First-principles data

Calculations on recoil-free γ-ray resonance absorption by ruthenium-99 in RuSbO4 (P21/c) with DFT-r2SCAN yield an isomer shift against Ru metal (Ru) of -0.56 mm/s, a quadrupole coupling (Ru) of -1.00 mm/s, a field gradient Vzz (Ru) of -12.9 ×10²¹ V/m² and a field gradient's asymmetry (Ru) of 0.51.
Calculations on TiTa2W3 (P4/mmm) with DFT-r2SCAN yield an absorption of a small sphere in water (400 to 700 nm) of 15 μm²/μm³ and an absorption of a small sphere in water (700 to 1350 nm) of 4.8 μm²/μm³.
Calculations on Ba$_2$Pd$_3$ZnGe$_4$ (#115) with DFT-r2SCAN yield an interband ε2 (0.5 eV) of 65, an interband ε2 (0.75 eV) of 42, an interband ε2 (1 eV) of 26, an interband ε2 (1.25 eV) of 19, an interband ε2 (1.5 eV) of 20 and an interband ε2 (2 eV) of 12.
With r²SCAN+rVV10, we obtain for Rb$_2$HgCl$_4$ (#11) an electron mass (along b) of 0.62 m_e, an electron mass (along c) of 0.70 m_e and an electron mass (normal to the bc plane) of 0.81 m_e.
With DFT-r2SCAN, we obtain for Zr3Pt2CuAl3 (P-62m) a mean Bader basin volume (Zr) of 14.0 Å³, a mean Bader basin volume (Pt) of 29.5 Å³, a mean Bader basin volume (Cu) of 24.7 Å³ and a mean Bader basin volume (Al) of 10.3 Å³.
Calculations on CeMnO(AsO$_4$) (#15) with r²SCAN+U shifted to the HSE06 gap yield a refractive index at long wavelengths of 1.72, an electronic permittivity of 2.96, a refractive index at 589 nm of 1.74, a birefringence at long wavelengths of 0.109, a birefringence at 589 nm of 0.114 and an onset of direct absorption at 1 per μm of 4.76 eV.
Calculations on ordered In$_{0.5}$Ga$_{0.5}$S (#140) with DFT-r2SCAN yield an electron effective mass of 0.25 electron masses.
With DFT-r2SCAN, we obtain for CaRhGe$_2$ (#63) a wavelength (dip in reflectance) of 400 nm and a reflectance (dip in reflectance) of 35 %.